crystal & system & method & remark & result \\
\hline
GaN (space group P6_3mc) doped with 9.2×10²⁰ cm⁻³ of S replacing 2.08% of the N atoms & neutral dopants arranged periodically, fixed undoped r2SCAN cell, without spin-orbit interaction & DFT-r2SCAN & the same calculation in HSE06 missed its lab check & calculated energy gap change of the dopant-free host with an equal number of excess electrons in a homogeneous neutralizing background -0.017 eV; optical band gap widening (undoped host, same electron concentration, jellium background) 1.316 eV; Drude effective mass of the pure host with as many conduction electrons on a homogeneous positive background 0.419 m₀; unscreened plasma energy ħω_p of the undoped host at the same electron density in jellium 1.73 eV \\
4H-SiC:N (P63mc, [N] = 1.0×10²¹ cm⁻³, 2.08% of C sites) & neutral dopants periodically arranged on quasi-cubic sites (4 Si neighbors, symmetry 3m), undoped lattice constants from r2SCAN, SOC omitted & DFT-r2SCAN & the same calculation in HSE06 missed its lab check; another form is close in energy, and other methods may prefer it & calculated energy gap change of the dopant-free host with an equal number of excess electrons in a homogeneous neutralizing background -0.009 eV; Drude effective mass of the pure host with as many conduction electrons on a homogeneous positive background 0.429 m₀; unscreened plasma energy ħω_p of the undoped host at the same electron density in jellium 1.80 eV \\
Ta-doped 2H-MoTe$_{2}$ (P63/mmc) with 3.12% of Mo sites substituted (4.1×10²⁰ cm⁻³) & bulk layered material, ordered neutral dopants, lattice constants fixed at pristine r2SCAN+rVV10 values, SOC neglected & LAK on r2SCAN+rVV10 geometries & the same calculation in HSE06 missed its lab check & calculated band gap change of the undoped host at the same hole concentration in a jellium background 0.000 eV \\
V-doped 2H-MoS$_{2}$ (P63/mmc) with 2% of Mo sites substituted (3.7×10²⁰ cm⁻³) & bulk layered material, ordered neutral dopants, lattice constants fixed at pristine r2SCAN+rVV10 values, SOC neglected & TASK on r2SCAN+rVV10 geometries & the same calculation in HSE06 missed its lab check; the band edge that is followed isn't the host's outermost in this method & calculated band gap change of the undoped host at the same hole concentration in a jellium background 0.003 eV \\
InP (F-43m) with S on 3.12% of the P sites (6.1×10²⁰ cm⁻³) & periodic array of neutral dopants, at the undoped r2SCAN+rVV10 lattice, no spin-orbit coupling & DFT-r2SCAN & the same calculation in HSE06 missed its lab check & calculated energy gap change of the dopant-free host with an equal number of excess electrons in a homogeneous neutralizing background -0.010 eV \\
InAs (F-43m) with 6.25% of the In atoms replaced by Si (1.1×10²¹ cm⁻³) & ordered doping with neutral centers, lattice parameters constrained to undoped r2SCAN+rVV10 values, excluding spin-orbit coupling & DFT-r2SCAN & the same calculation in HSE06 missed its lab check & calculated energy gap change of the dopant-free host with an equal number of excess electrons in a homogeneous neutralizing background -0.015 eV \\
rhombohedral InGaZnO$_{4}$ (R3m) with Ta substituting for 25% of the In (3.1×10²¹ dopants per cm³) & gallium and zinc occupying different crystal layers, neutral dopant superlattice, r2SCAN cell parameters of the undoped host, SOC excluded & LAK on r2SCAN geometries & the same calculation in HSE06 missed its lab check & calculated energy gap change of the dopant-free host with an equal number of excess electrons in a homogeneous neutralizing background 0.034 eV; optical band gap widening (undoped host, same electron concentration, jellium background) 2.003 eV; Drude effective mass of the pure host with as many conduction electrons on a homogeneous positive background 0.644 m₀; unscreened plasma energy ħω_p of the undoped host at the same electron density in jellium 2.56 eV \\
rhombohedral InGaZnO$_{4}$ (R3m) with Sc substituting for 25% of the Zn (3.1×10²¹ dopants per cm³) & gallium and zinc occupying different crystal layers, neutral dopant superlattice, r2SCAN cell parameters of the undoped host, SOC excluded & LAK on r2SCAN geometries & the same calculation in HSE06 missed its lab check & calculated energy gap change of the dopant-free host with an equal number of excess electrons in a homogeneous neutralizing background 0.034 eV; optical band gap widening (undoped host, same electron concentration, jellium background) 2.003 eV; Drude effective mass of the pure host with as many conduction electrons on a homogeneous positive background 0.644 m₀; unscreened plasma energy ħω_p of the undoped host at the same electron density in jellium 2.56 eV \\
SiGe (F-43m) with P on 3.7% of the Ge sites (8.7×10²⁰ cm⁻³) & ordered alloy, periodic array of neutral dopants, at the undoped r2SCAN lattice, no spin-orbit coupling & DFT-r2SCAN & the same calculation in HSE06 missed its lab check & calculated energy gap change of the dopant-free host with an equal number of excess electrons in a homogeneous neutralizing background -0.010 eV; Drude effective mass of the pure host with as many conduction electrons on a homogeneous positive background 0.376 m₀; unscreened plasma energy ħω_p of the undoped host at the same electron density in jellium 1.78 eV \\
Al-doped 4H-SiC (P6₃mc, 1.56% of Si sites substituted, 7.6×10²⁰ cm⁻³) & neutral dopants periodically arranged on hexagonal sites (4 C neighbors, symmetry 3m), undoped lattice constants from r2SCAN, SOC omitted & LAK on r2SCAN geometries & the same calculation in HSE06 missed its lab check; another form is close in energy, and other methods may prefer it & calculated band gap change of the undoped host at the same hole concentration in a jellium background 0.020 eV; hole optical effective mass (undoped host, same hole concentration, jellium background) 1.09 m₀; unscreened plasma frequency ħω_p (undoped host, same hole density, compensating jellium) 0.977 eV \\
As-substituted 2H-WSe$_{2}$ (P63/mmc, 6.25% of the Se sublattice, 2.0×10²¹ dopants/cm³) & bulk layered material, ordered neutral dopants, lattice constants fixed at pristine r2SCAN+rVV10 values, SOC neglected & LAK on r2SCAN+rVV10 geometries & the same calculation in HSE06 missed its lab check & calculated band gap change of the undoped host at the same hole concentration in a jellium background 0.001 eV \\
Ta-doped 2H-MoS$_{2}$ (P63/mmc) with 2% of Mo sites substituted (3.7×10²⁰ cm⁻³) & bulk layered material, ordered neutral dopants, lattice constants fixed at pristine r2SCAN+rVV10 values, SOC neglected & r2SCAN on r2SCAN+rVV10 geometries & the same calculation in HSE06 missed its lab check & calculated band gap change of the undoped host at the same hole concentration in a jellium background 0.004 eV; hole optical effective mass (undoped host, same hole concentration, jellium background) 0.787 m₀; unscreened plasma frequency ħω_p (undoped host, same hole density, compensating jellium) 0.804 eV \\
rhombohedral InGaZnO$_{4}$ (R3m) with Hf substituting for 11.1% of the Zn (1.4×10²¹ dopants per cm³) & gallium and zinc occupying different crystal layers, neutral dopant superlattice, r2SCAN cell parameters of the undoped host, SOC excluded & DFT-r2SCAN & the same calculation in HSE06 missed its lab check & calculated energy gap change of the dopant-free host with an equal number of excess electrons in a homogeneous neutralizing background -0.001 eV; optical band gap widening (undoped host, same electron concentration, jellium background) 1.893 eV; Drude effective mass of the pure host with as many conduction electrons on a homogeneous positive background 0.633 m₀; unscreened plasma energy ħω_p of the undoped host at the same electron density in jellium 2.44 eV \\
Al-doped InGaZnO$_{4}$ (R3m, 6.25% of Zn sites, 7.7×10²⁰ cm⁻³) & gallium and zinc occupying different crystal layers, neutral dopant superlattice, r2SCAN cell parameters of the undoped host, SOC excluded & DFT-r2SCAN & the same calculation in HSE06 missed its lab check & calculated energy gap change of the dopant-free host with an equal number of excess electrons in a homogeneous neutralizing background -0.001 eV; optical band gap widening (undoped host, same electron concentration, jellium background) 1.007 eV; Drude effective mass of the pure host with as many conduction electrons on a homogeneous positive background 0.390 m₀; unscreened plasma energy ħω_p of the undoped host at the same electron density in jellium 1.65 eV \\
As-doped 2H-WSe$_{2}$ (P63/mmc) with 1.56% of Se sites substituted (5.0×10²⁰ cm⁻³) & bulk layered material, ordered neutral dopants, lattice constants fixed at pristine r2SCAN+rVV10 values, SOC neglected & r2SCAN on r2SCAN+rVV10 geometries & the same calculation in HSE06 missed its lab check & calculated band gap change of the undoped host at the same hole concentration in a jellium background 0.007 eV \\
Si$_{3}$Ge (space group P-4m2) in which As replaces 1.56% of the Ge atoms (1.9×10²⁰ cm⁻³) & ordered alloy supercell, periodic charge-neutral doping, pristine r2SCAN lattice constants, SOC not included & DFT-r2SCAN & the same calculation in HSE06 missed its lab check & calculated energy gap change of the dopant-free host with an equal number of excess electrons in a homogeneous neutralizing background 0.001 eV \\